{"formula": "rhombohedral MoTe2F", "sg": "R-3m", "case": "on the lattice of CrTe2F", "xc": "WC", "net spin moment [μB/atom]": 0.26}
{"formula": "GdSH", "sg": "P4/nmm", "case": "at 2 GPa", "xc": "DFT-HSE06", "net spin moment [μB/atom]": 2.33}
{"formula": "cubic WCo", "sg": "Pm-3m", "xc": "TPSS", "remark": "not the ground state", "net spin moment [μB/atom]": 1.00}
{"formula": "orthorhombic Mn2B2Ga", "sg": "Cmmm", "xc": "BLYP", "net spin moment [μB/atom]": 0.14}